GaAl5As5Sb (P3m1) | mBEEF | electron effective mass m* 0.12 m_0
monoclinic AlGaTe<sub>3</sub> (P2<sub>1</sub>/m) | HSE06+D3(BJ) | electron effective mass m* 0.25 m_0
hexagonal chromium diphosphide (CrP<sub>2</sub>) (P6<sub>3</sub>/mmc) | DFT (r2SCAN) | electron effective mass m* 0.61 m_0
tetragonal bismuth niobate (BiNbO<sub>4</sub>) (I4<sub>1</sub>/a) | DFT (r2SCAN) | electron effective mass m* 1.01 m_0